## silylation channel of the gas-phase Co(CH$_2$CHCH$_2$)(CO)$_3$ + Si$_2$H$_6$ reaction leading to Co(SiH$_3$)(CO)$_3$ + SiH$_3$CH$_2$CHCH$_2$
ωB97M-V//ωB97X-D3(BJ) results
Eckart tunneling factor at the highest transition state (100 °C): 1
Eckart tunneling factor at the highest transition state (200 °C): 1
Eckart tunneling factor at the highest transition state (300 °C): 1
Eckart tunneling factor at the highest transition state (400 °C): 1

## silylation channel of the gas-phase NbF$_5$ + SiH$_4$ reaction leading to Nb(SiH$_3$)F$_4$ + HF
ωB97M-V//ωB97X-D3(BJ) results
Eckart tunneling factor at the highest transition state (100 °C): 1.2
Eckart tunneling factor at the highest transition state (200 °C): 1.1
Eckart tunneling factor at the highest transition state (300 °C): 1.1
Eckart tunneling factor at the highest transition state (400 °C): 1.1